Computed values

tetragonal Al3Ta (I4/mmm), D022 structure, in biaxial tension in (110), equal strains in the plane, free along its normal by r2SCAN => minimum phonon frequency over q-points commensurate with a small supercell at a biaxial strain of 8% (excluding acoustic modes at Γ, imaginary given as negative) 2.25 THz, minimum phonon frequency over q-points commensurate with a small supercell at a biaxial strain of 12% (excluding acoustic modes at Γ, imaginary given as negative) 1.44 THz
hexagonal TiSi2 (P6222), C40 structure, in tension along [10-10], other stresses relaxed by r2SCAN => minimum phonon frequency over q-points commensurate with a small supercell at a tensile strain of 12.5% (excluding acoustic modes at Γ, imaginary given as negative) 2.12 THz
cubic RuSi (Pm-3m), in shear on (110) along [1-10], other stresses relaxed by r2SCAN => frequency of the softest non-translational phonon mode in a small supercell under 7% shear strain (negative values denote imaginary modes) 3.21 THz, frequency of the softest non-translational phonon mode in a small supercell under 10.5% shear strain (negative values denote imaginary modes) 2.04 THz
SiC (F-43m), in biaxial tension in (100), equal strains in the plane, free along its normal by r2SCAN => minimum phonon frequency over q-points commensurate with a small supercell at a biaxial strain of 24% (excluding acoustic modes at Γ, imaginary given as negative) 5.19 THz
GaSb (F-43m), under a constant hydrostatic pressure of 8 GPa, in tension along [111], other stresses relaxed, stress and strain counted from the hydrostatic state by r2SCAN => minimum phonon frequency over q-points commensurate with a small supercell at a tensile strain of 17.5% (excluding acoustic modes at Γ, imaginary given as negative) 0.86 THz